crystal	symmetry	system	theory	remark	DMFT resistivity at 600 K [micro-ohm cm]	S(600 K) from paramagnetic DMFT [uV/K]
Mn8InSn3S16	Pmmm, orthorhombic	double counting: fixed, bands: r2scan, kelvin: 600	r2SCAN+DMFT at 600 K with a fixed double counting, paramagnetic, with an assumed rate for phonons	-	768	41
La2Fe2Si2N	C2/m, monoclinic	-	r2SCAN+DMFT at 600 K with a fixed double counting, paramagnetic, with an assumed rate for phonons	with mostly assumed scattering	145	-14